DFT results

Within r²SCAN+rVV10, tetragonal (P42/nmc) Hf0.5Zr0.5O2 doped with 6.25 at.% Sn (cation basis) (zero pressure, one Hf15Zr15Sn2O64 SQS) (remark: this method missed its lab check; functionals disagree widely) is found to have a tr(ε^S)/3 (static, relative) of 72.1, a smallest principal static relative permittivity, strain-clamped of 17.8, an intermediate principal low-frequency dielectric constant at constant strain, ionic plus electronic of 79.1 and a largest principal low-frequency dielectric constant, clamped (fixed strain) of 119.3.
Within DFT (r2SCAN), wurtzite GaN with Zn on 16.7% of the cation sites and Ti on 16.7% of the cation sites (stress-free, one quasi-random Ga32Zn8Ti8N48 cell, lowest unconstrained path found for polarization reversal in 48 formula units) (remark: not checked against measurements) is found to have a ferroelectric switching energy barrier of 99.6 meV per formula unit.